Computed values

La3PAs2 [Immm] by rev-vdW-DF2 -> volume 29 Å³/atom
MgLu2GeO6 [R3] by HSE06+BSE -> refractive index at 589 nm with excitons 2.045